{"compound": "Fm-3m NaBr(110) on Ibam Ba2ZnSb2(010)", "method": "r2SCAN+rVV10 with HSE06 band edges", "VBM of NaBr relative to Ba2ZnSb2 [eV]": -3.77, "CBM of NaBr relative to Ba2ZnSb2 [eV]": 0.953}
{"compound": "CdSiAs2(110) [I-42d]/BaTiO3(010) [Amm2] heterojunction", "method": "r2SCAN+rVV10 with HSE06 band edges", "VBM of CdSiAs2 relative to BaTiO3 [eV]": 3.36, "CBM of CdSiAs2 relative to BaTiO3 [eV]": 1.30}
{"compound": "F-43m YNiSb(100) on Fd-3m Ge(100)", "method": "r2SCAN+rVV10 with HSE06 band edges", "VBM of YNiSb relative to Ge [eV]": -0.144, "CBM of YNiSb relative to Ge [eV]": -0.415}
{"compound": "Pnma SrTa2O6(100) on Fm-3m CaF2(110)", "method": "r2SCAN+rVV10 with HSE06 band edges", "VBM of SrTa2O6 relative to CaF2 [eV]": 1.20, "CBM of SrTa2O6 relative to CaF2 [eV]": -3.49}
{"compound": "Si(111) [Fd-3m]/InGaO3(10-10) [P63/mmc] heterojunction, fit 3", "method": "r2SCAN+rVV10 with HSE06 band edges", "VBM of Si relative to InGaO3 [eV]": 2.94, "CBM of Si relative to InGaO3 [eV]": 0.755}
{"compound": "ZnF2(110) [P42/mnm]/TmNiSb(110) [F-43m] heterojunction", "method": "r2SCAN+rVV10 with HSE06 band edges", "remark": "4f levels left out", "VBM of ZnF2 relative to TmNiSb [eV]": -5.09, "CBM of ZnF2 relative to TmNiSb [eV]": 0.677}
{"compound": "Pca21 ZrO2(100) on Cmc21 Si2N2O(110)", "method": "r2SCAN+rVV10 with HSE06 band edges", "VBM of ZrO2 relative to Si2N2O [eV]": -1.34, "CBM of ZrO2 relative to Si2N2O [eV]": -2.49}
{"compound": "MgH2(100) [P42/mnm]/TiO2(100) [P42/mnm] heterojunction, fit 2", "method": "r2SCAN+rVV10 with HSE06 band edges", "VBM of MgH2 relative to TiO2 [eV]": 0.706, "CBM of MgH2 relative to TiO2 [eV]": 2.21}
{"compound": "Cu3VS4(110) [P-43m]/Xe(110) [Fm-3m] heterojunction", "method": "r2SCAN+rVV10 with HSE06 band edges", "VBM of Cu3VS4 relative to Xe [eV]": 3.29, "CBM of Cu3VS4 relative to Xe [eV]": -1.68}
{"compound": "BaHfN2(001) [P4/nmm]/CdS(100) [F-43m] heterojunction", "method": "r2SCAN+rVV10 with HSE06 band edges", "VBM of BaHfN2 relative to CdS [eV]": 1.48, "CBM of BaHfN2 relative to CdS [eV]": 1.51}
{"compound": "CdS(0001)A [P63mc]/BaMg2Bi2(0001) [P-3m1] heterojunction", "method": "r2SCAN+rVV10 with HSE06 band edges", "VBM of CdS relative to BaMg2Bi2 [eV]": -1.91, "CBM of CdS relative to BaMg2Bi2 [eV]": -0.293}
{"compound": "I41/a BaMoO4(112) on Pnma Sb2S3(101), fit 3", "method": "r2SCAN+rVV10 with HSE06 band edges", "VBM of BaMoO4 relative to Sb2S3 [eV]": -2.36, "CBM of BaMoO4 relative to Sb2S3 [eV]": 1.38}
{"compound": "GaN(10-10) [P63mc]/BeO(10-10) [P63mc] heterojunction, fit 3", "method": "r2SCAN+rVV10 with HSE06 band edges", "VBM of GaN relative to BeO [eV]": 2.31, "CBM of GaN relative to BeO [eV]": -4.09}
{"compound": "Pbcn AlTaO4(010) on P63mc AlN(10-10)", "method": "r2SCAN+rVV10 with HSE06 band edges", "VBM of AlTaO4 relative to AlN [eV]": -1.82, "CBM of AlTaO4 relative to AlN [eV]": -2.48}
{"compound": "Al2O3(100) [C2/m]/CuGaTe2(103) [I-42d] heterojunction", "method": "r2SCAN+rVV10 with HSE06 band edges", "VBM of Al2O3 relative to CuGaTe2 [eV]": -3.13, "CBM of Al2O3 relative to CuGaTe2 [eV]": 2.31}
{"compound": "Sr2Ta2O7(010) [Cmcm]/Si(100) [Fd-3m] heterojunction, fit 4", "method": "r2SCAN+rVV10 with HSE06 band edges", "VBM of Sr2Ta2O7 relative to Si [eV]": -3.32, "CBM of Sr2Ta2O7 relative to Si [eV]": -0.0738}